Crystal & Space group & Case & Theory & Result \\
\hline
C₁₅CaSrTh₂Y₈ & P2/m, #10 & - & PBEsol & rigidity modulus 49 GPa; Young's modulus 125 GPa \\
ILa₁₂Nb₃O₂₈ & Pm, #6 & - & r²SCAN & net spin moment 0.00 μ_B/atom \\
Ge₂₃N₃₂W & R3̄m, #166 & - & r²SCAN & bulk elastic modulus 245 GPa \\
TiPt8 & I4/mmm & (110) surface & r²SCAN & γ_surf 1.90 J/m² \\
CaV3Sb4 & Fmmm & - & PBEsol & ρ_calc 7.11 g/cc; formation energy with respect to competing phases 17 meV/atom; density of states at the Fermi energy 0.78 per eV per atom \\
Li3AlSb2 & Cmce & - & r²SCAN+rVV10 & ρ_calc 3.60 g/cc; formation energy with respect to competing phases -23 meV/atom; E_coh per atom 2.95 eV/atom \\
Cs2Ba2SrO4 & C2/m & - & HSE06 & calculated bandgap 2.51 eV \\
adelite AsCaHMgO₅ & - & - & HSE06 & calculated bandgap 5.97 eV \\
Be₃Se₂Te & Cc, #9 & - & HSE06 with spin-orbit coupling where it matters, averaged at 300 K, over all directions & average hole effective mass (HSE06) 0.49 m₀ \\
(CH₄)(S₈)₂ & P4̄, #81 & P at the S position & the study of a defect (r²SCAN+rVV10, against HSE06's band edges) & mid-gap defect formation energy in the most favourable chemical-potential limit 1.55 eV \\
Ag₃BiNa₉Nb₃O₁₆ & R3m, #160 & - & r²SCAN & net spin moment 0.00 μ_B/atom \\
BiClS₁₃Ti₆(001) surface & P1, #1 & - & r²SCAN+rVV10 & γ_surf 0.16 J/m² \\